Simulation summary

At the DFT (r2SCAN) level, the Mössbauer signal from 121Sb nuclei in Pt5Sb2 in Cmcm, no. 63 shows an isomer shift (IS) at the Sb site relative to InSb of 0.80 mm/s, an electric quadrupole interaction parameter eQV_zz for antimony of -3.18 mm/s, an electric field gradient V_zz at Sb of 7.26 ×10²¹ V/m² and a η_Q(Sb) of 0.41.
At the DFT (r2SCAN) level, the Mössbauer signal from 121Sb nuclei in Nb8RhSi2Sb4 in I-42m, no. 121 shows an isomer shift (IS) at the Sb site relative to InSb of 2.38 mm/s, an electric quadrupole interaction parameter eQV_zz for antimony of -2.97 mm/s, an electric field gradient V_zz at Sb of 6.78 ×10²¹ V/m² and a η_Q(Sb) of 0.44.
At the DFT (r2SCAN) level, the Mössbauer signal from 121Sb nuclei in Ti5SiSb2 in I4/mcm, no. 140 shows an isomer shift (IS) at the Sb site relative to InSb of 2.26 mm/s, an electric quadrupole interaction parameter eQV_zz for antimony of -5.52 mm/s, an electric field gradient V_zz at Sb of 12.6 ×10²¹ V/m² and a η_Q(Sb) of 0.88.
According to DFT (r2SCAN), the 121Sb Mössbauer spectrum of Li2CuSb in F-43m has an isomer shift (IS) at the Sb site relative to InSb of 2.16 mm/s and an electric quadrupole interaction parameter eQV_zz for antimony of 0.00 mm/s.
At the DFT (r2SCAN) level, the Mössbauer signal from 121Sb nuclei in Y3Mg2Sb3O14 in R-3m, no. 166 shows an isomer shift (IS) at the Sb site relative to InSb of 8.28 mm/s, an electric quadrupole interaction parameter eQV_zz for antimony of 6.75 mm/s, an electric field gradient V_zz at Sb of -15.4 ×10²¹ V/m² and a η_Q(Sb) of 0.29.
According to DFT (r2SCAN), the Mössbauer signal from 121Sb nuclei in Ag4Sb in I4/m, no. 87 has an isomer shift (IS) at the Sb site relative to InSb of -1.72 mm/s, an electric quadrupole interaction parameter eQV_zz for antimony of 1.57 mm/s, an electric field gradient V_zz at Sb of -3.59 ×10²¹ V/m² and a η_Q(Sb) of 0.00.
At the DFT (r2SCAN) level, the 121Sb Mössbauer spectrum of TiNiSb in F-43m shows an isomer shift (IS) at the Sb site relative to InSb of 2.88 mm/s, an electric quadrupole interaction parameter eQV_zz for antimony of 0.12 mm/s, an electric field gradient V_zz at Sb of -0.26 ×10²¹ V/m² and a η_Q(Sb) of 0.00.
At the r²SCAN+rVV10 level, the 121Sb Mössbauer spectrum of GdSbTe3 in R3m shows an isomer shift (IS) at the Sb site relative to InSb of -6.31 mm/s, an electric quadrupole interaction parameter eQV_zz for antimony of 0.56 mm/s, an electric field gradient V_zz at Sb of -1.28 ×10²¹ V/m² and a η_Q(Sb) of 0.02.
According to DFT (r2SCAN), the 121Sb Mössbauer spectrum of LaPd2SnSb in P4/nmm has an isomer shift (IS) at the Sb site relative to InSb of 1.81 mm/s, an electric quadrupole interaction parameter eQV_zz for antimony of -2.00 mm/s, an electric field gradient V_zz at Sb of 4.57 ×10²¹ V/m² and a η_Q(Sb) of 0.00.
According to r²SCAN+rVV10, the Mössbauer signal from 121Sb nuclei in NpSbTe4 in C2/m, no. 12 has an isomer shift (IS) at the Sb site relative to InSb of -4.10 mm/s, an electric quadrupole interaction parameter eQV_zz for antimony of -2.25 mm/s, an electric field gradient V_zz at Sb of 5.12 ×10²¹ V/m² and a η_Q(Sb) of 0.13.
At the DFT (r2SCAN) level, the 121Sb Mössbauer spectrum of Y3Au3Sb4 in I-43d shows an isomer shift (IS) at the Sb site relative to InSb of 0.46 mm/s, an electric quadrupole interaction parameter eQV_zz for antimony of 9.74 mm/s, an electric field gradient V_zz at Sb of -22.2 ×10²¹ V/m² and a η_Q(Sb) of 0.00.
According to r²SCAN+rVV10, the Mössbauer signal from 121Sb nuclei in Tl3YSb2Se6 in C2/m, no. 12 has an isomer shift (IS) at the Sb site relative to InSb of -7.85 mm/s, an electric quadrupole interaction parameter eQV_zz for antimony of 0.76 mm/s, an electric field gradient V_zz at Sb of -1.73 ×10²¹ V/m² and a η_Q(Sb) of 0.09.
According to DFT (r2SCAN), the Mössbauer signal from 121Sb nuclei in La10In3Sb3 in P-62m, no. 189 has an isomer shift (IS) at the Sb site relative to InSb of 1.24 mm/s, an electric quadrupole interaction parameter eQV_zz for antimony of 2.81 mm/s and an electric field gradient V_zz at Sb of -6.41 ×10²¹ V/m².
At the r²SCAN+rVV10 level, the Mössbauer signal from 121Sb nuclei in Ba6BiSb2P in P21/c, no. 14 shows an isomer shift (IS) at the Sb site relative to InSb of 0.86 mm/s, an electric quadrupole interaction parameter eQV_zz for antimony of 2.87 mm/s, an electric field gradient V_zz at Sb of -6.55 ×10²¹ V/m² and a η_Q(Sb) of 0.62.
According to r²SCAN+rVV10, the 121Sb Mössbauer spectrum of SbN2Te2 in C2/m has an isomer shift (IS) at the Sb site relative to InSb of -3.38 mm/s, an electric quadrupole interaction parameter eQV_zz for antimony of -1.71 mm/s, an electric field gradient V_zz at Sb of 3.91 ×10²¹ V/m² and a η_Q(Sb) of 0.01.
According to DFT (r2SCAN), the Mössbauer signal from 121Sb nuclei in Li2TaSbO6 in R3, no. 146 has an isomer shift (IS) at the Sb site relative to InSb of 8.74 mm/s, an electric quadrupole interaction parameter eQV_zz for antimony of 0.04 mm/s, an electric field gradient V_zz at Sb of -0.096 ×10²¹ V/m² and a η_Q(Sb) of 0.00.